DFT results

Within r2SCAN, the gallium aluminum oxide Ga₃AlO₆ [R3̄] (evaluated at temperature T = 300 K) is found to have a median mean free path of heat carriers of 84 nm, a median vg of heat-carrying phonons of 4.4 km/s and a median heat-carrier lifetime of 15 ps.
Within r2SCAN, intermetallic MgTa₃Ru₄ [I4/mmm] is found to have a phonon energy at which the cumulative resistivity at 77 K reaches 50% of its total of 16 meV.
Within r2SCAN+SOC, BaSn [Cmcm] (remark: The undoped crystal's own electrons and holes change the coefficient by 10 μV/K or more up to 10²⁰ per cm³ at 300 K, up to 10²⁰ at 600 K and up to 10²¹ at 900 K, and the second set's often at heavier doping and lower temperature too. Those values, of which some even have their sign reversed, hang on the overlap, and on giving electrons and holes the same relaxation time. r2SCAN can close a real gap. HSE06 gives these bands no gap) is found to have a σ/τ (undoped, 300 K) of 54 ×10¹⁸ per Ω m s, a σ/τ (undoped, 600 K) of 57 ×10¹⁸ per Ω m s and a σ/τ (undoped, 900 K) of 60 ×10¹⁸ per Ω m s.
the barium nickel carbide BaNiC₂ [Amm2] (evaluated at temperature T = 600 K) was studied in r2SCAN, where its phonon frequency below which 50% of the heat is carried for a grain size of 100 nm equals 91 1/cm and its phonon frequency below which 90% of the heat is carried for a grain size of 100 nm equals 303 1/cm.